compound; symmetry; case; functional; remark; result
Al₃O₃N in non-crystalline form; -; one Ar atom, at one cell's lowest site, centred 1.54 Å from the nearest atom of the undisturbed glass, closest contact Ar to O 2.74 Å; r2SCAN on r2SCAN+rVV10 geometries; "not checked against measurements; a learned potential made the glass; bonds of the glass change"; binding energy of the dissolved species in the host (free gas as zero, negative if bound) 1.85 eV
an adatom of Al on free-standing monolayer PdSe2 (pentagonal); -; -; rev-vdW-DF2; "depends on the cell's size; not checked against measurements"; neutral defect formation energy referenced to fcc Al -0.06 eV
Y_i in a-SiCN:H ([H] = 39 at.%); -; mean over cells' lowest sites; PBEsol on r2SCAN geometries; "not checked against measurements; the glass is a bond-switching model"; "(3+/+) defect level above the top of the valence band 0.13 eV; (+/0) defect level above the top of the valence band 2.71 eV"
amorphous In-Ga-Zn oxide (In:Ga:Zn = 1:2:1); -; "O atom (bonded to 2 Ga and 1 Zn; 3.69 Å from the defect) at an O vacancy (charge 0; the missing O was bonded to 2 Ga and 1 Zn; nearest metals Ga at 1.5 Å, Ga at 1.6 Å, Zn at 2.1 Å, Zn at 3.4 Å and Ga at 3.5 Å)"; r²SCAN; "not checked against measurements; a learned potential made the glass; with the core hole its sign may differ"; "initial-state O 1s core-level binding energy shift relative to the O average in the defect-free film 0.18 eV; O 1s BE shift (initial state only, same atom, defective minus pristine) 0.01 eV"
amorphous phase of In-Ga-Zn-O with 2:2:1 cation stoichiometry; -; "Zn atom (neighbours O at 1.99, 2.03, 2.05, 2.09 and 2.44 Å; nearest metal Zn at 2.97 Å), defect-free, quenched sample 6"; r2SCAN ΔSCF; "not checked against measurements; a learned potential made the glass"; EB(Zn 2p) − ⟨EB(Zn 2p, defect-free film)⟩ 0.11 eV
clean Ru(0001); -; "reaction C5H7O2* + H2O → Hacac + OH* at a full inhibitor layer of acetylacetone (enol) (bound by Hacac → C5H7O2* + ½ H2; 2.5 per nm²), 1.57 nm² cell, gas at 10 Pa"; transition-state theory on rev-vdW-DF2//r2SCAN+rVV10; r2SCAN+rVV10 missed its lab check on layers' densities and losses; "−kB d ln k_des/d(1/T) of the gaseous product at 250 °C 1.00 eV; log10 of the desorption rate constant of the gaseous product in s⁻¹ at 250 °C 10.2"
diamond-structure Si (Fd-3m) in which Ga replaces 0.781% of the atoms (N_Ga = 3.9×10²⁰ cm⁻³); -; periodic array of neutral dopants, at the undoped r2SCAN lattice, no spin-orbit coupling; LAK on r2SCAN geometries; not checked against measurements; "doping-induced shift of the lowest VBM-derived level -0.475 eV; VBM spectral weight (lowest split component) 8 %; doping-induced shift of the second-lowest sublevel of the split valence band edge 0.093 eV; weight of the second-lowest split VBM level in the spectral function 91 %"
Mo substituting for Si at the coincidence interface of tetragonal MoSi2(110) with bcc Ta(110); -; one antisite atom per 1.06 nm², matched at 3:7 surface cells, rotated by 24.7°, Ta strained by 1.4% and -3.1%; r²SCAN; "this method missed its lab check; an idealized interface, with no sites tried inside the Ta; the conductor would break within itself first"; "change in work of separation per antisite atom (Rice–Wang), antisite on the Ta fracture surface, negative for embrittlement 0.74 eV; change in the work of separation per area (antisite atom on the Ta fracture surface) 0.11 J/m²"
fluorinated (101̄0)-oriented wurtzite ZnO, fluorine areal density 11.9×10¹⁴ cm⁻²; -; reaction Zn* + F* + CH3COOH(g) → Zn(CH3COO)* + HF(g) at a top Zn atom (originally bonded to 4 F and 1 O), 1.34 nm² cell; rev-vdW-DF2//r2SCAN+rVV10; "not checked against measurements; the surface is metastable, as it has a lower form"; ΔE of ligand uptake -0.28 eV
wurtzite GaN with Zn on 33.3% of the cation sites and Ta on 16.7% of the cation sites; -; stress-free, one quasi-random Ga24Zn16Ta8N48 cell; LDA; not checked against measurements; "static dielectric constant perpendicular to c at fixed strain 11.89; static dielectric constant along c at fixed strain 14.92"
pseudomorphic Fe overlayer on clean MgO(100); -; -; r2SCAN+rVV10; this method missed its lab check on wetting; "wetting energy per atom for monolayer 1 (relative to unstrained bulk metal, negative if wetting is favorable) 2.13 eV; ΔE per atom for adding monolayer 2 from unstrained bulk metal -0.29 eV; ΔE per atom for adding monolayer 3 from unstrained bulk metal 0.10 eV; change in surface energy on adding the first monolayer, relative to the bulk metal 3.87 J m-2; per-atom atomization energy of the first adsorbed monolayer, to free atoms and the bare substrate 2.76 eV"
interstitial C at the 52.2° Σ75 asymmetric GB in bcc W with (3 4̄ 0)/(2 1̄1 10) planes; -; site ranked 43 of 135 from the most stable by a learned potential, 0.66 solute atoms per nm²; PBEsol; not checked against measurements; solute segregation energy with respect to the most stable solute site in bulk W (negative for attraction) -1.68 eV
gas-phase dissociation GaH2(SMe)⁻ → GaH(SMe)⁻ + H; -; -; ωB97M-V//ωB97X-D3(BJ); not checked against measurements; E_diss at 0 K 1.98 eV
CH3CN adsorbed on Si-terminated CoSi2(111); -; -; detailed balance with unit sticking on r2SCAN+rVV10//rev-vdW-DF2; the same calculation in rev-vdW-DF2 missed its lab check on binding energies; "desorption rate constant at 200 °C, log10(k/s⁻¹) 1.8; desorption rate constant at 300 °C, log10(k/s⁻¹) 4.5; desorption rate constant at 400 °C, log10(k/s⁻¹) 6.4"
a Si dangling bond (backed by one Ge, one O and one Si) near the interface of HfO2/SiO2 on Si0.75Ge0.25(001) strained to Si; -; 0.6 Å into the Si0.75Ge0.25 from interface 1, the upper (001) face of Si0.75Ge0.25 against SiO2, total charge 0, reaction: Si• + HF → Si-F + H; r2SCAN + harmonic transition-state theory; "one path at one site in one model; the released atom ends up bonded, not free; the reactants have a lower arrangement; only H's modes are counted, with one too many at the saddle; no tunnelling; not checked against measurements"; "forward kinetic isotope effect, kH/kD, at 125 °C 2.7; forward kinetic isotope effect, kH/kD, at 400 °C 1.7"
rupture of the Si–F bond in Si(OH)₃-F by hydrolysis in aqueous medium with NH₃ as promoter; -; 3 further explicit waters, etchant at 1 mol/L, an alternative to the lowest path found, associative path; LC-ωPBE-D3(BJ)/SMD//B3LYP-D4; this method missed its lab check; maximum Gibbs energy rise from the reactants or any minimum to a later transition state at 25 °C 39.8 kJ mol⁻¹
gaseous Zn(OH)(iPr-amd); -; name: (N,N'-diisopropylacetamidinato)(hydroxo)zinc; binary-encounter-Bethe (BEB) theory on Hartree-Fock orbitals with an ωB97M-V threshold; not checked against measurements; "total electron impact ionisation cross-section at 8 eV 0.0680 Å²; total electron impact ionisation cross-section at 10 eV 0.462 Å²; total electron impact ionisation cross-section at 12 eV 0.929 Å²; total electron impact ionisation cross-section at 15 eV 2.83 Å²; total electron impact ionisation cross-section at 20 eV 8.36 Å²; total electron impact ionisation cross-section at 30 eV 17.2 Å²"
an adatom of Ru on free-standing monolayer h-BN; -; -; HSE06; "a hybrid suits the metal reservoir poorly; not checked against measurements"; E_f (q = 0) vs. hcp Ru 4.90 eV
amorphous HfO₂ sandwiched between TiN(001) electrodes; -; "Hf atom (bonded to 5 O at 2.02 to 2.13 Å and 1 N at 2.19 Å; 2.3 Å into the amorphous HfO2 from the electrode's outer plane) in a stack"; r2SCAN ΔSCF; "atoms' shifts narrowly missed their lab check; one small model of the interface; the stack has a lower, rebuilt form; a final state screened by an electron from the metal, up to 1 eV under the poorly screened one; the oxide's binding energies are probably too high"; offset of the solid's Fermi-referenced Hf 4f binding energy from the vacuum-referenced Hf 4f ionization energy of gaseous HfF₄ -9.03 eV
theta-CuAl₂; I4/mcm, tetragonal; -; RPBE; not checked against measurements; "electron-phonon coupling parameter 0.421; electron–phonon transport coupling parameter λtr for current along a 0.380; transport EPC constant λtr (c axis) 0.417; logarithmically averaged phonon energy ħω_log 19.9 meV"
Ta_Mo in free-standing monolayer 2H-MoSe₂; -; -; HSE06; -; "favoured charge state q for EF in the middle of the gap -1 e; highest thermodynamically stable charge state 0.00 e; q_min (stable charge states) -1 e"
amorphous In-Ga-Zn oxide (In:Ga:Zn = 3:1:1); -; O atom (bonded to 2 In and 1 Ga at 1.81 to 2.14 Å), defect-free, quenched sample 2; LAK on r2SCAN geometries; "such values missed their lab check; a learned potential made the glass"; C_Q(¹⁷O) 3.11 MHz
Al(CH₃)₂Cl* on Al/Ni-terminated NiAl(110); -; -; rev-vdW-DF2; -; "minimum adsorbate–surface Al–Ni distance 2.50 Å; shortest bond between an Al atom of the adsorbate and an Al atom of the surface 3.10 Å; minimum adsorbate–surface Cl–Al distance 2.37 Å; longest aluminum-carbon bond length in the adsorbate 1.99 Å; Al–Cl bond length in the adsorbate 2.38 Å"
polycrystalline Au (fcc) line with a 0.5 nm nonconducting liner; -; trench twice as deep as wide, 295 K, diffuse walls, grains as long as the conductor is wide; r2SCAN + a Boltzmann-Landauer line model; "not checked against measurements; some of the line model's inputs missed their lab checks; the comparison may favor copper; the functionals differ widely on the bulk resistivity; the grain boundaries' resistance may not be converged; the grain boundaries' resistance may depend on the cell"; "ratio of line resistance to that of Cu with a 2 nm liner, 10 nm trench 0.639; ratio of line resistance to that of Cu with a 2 nm liner, 20 nm trench 1.04; ratio of line resistance to that of Cu with a 2 nm liner, 50 nm trench 1.36"